DFT results

At the HSE06 level, TlBa$_2$BiS$_4$ (thallium barium bismuth sulfide) (Cm, monoclinic) shows a calculated least direct gap of 1.80 eV.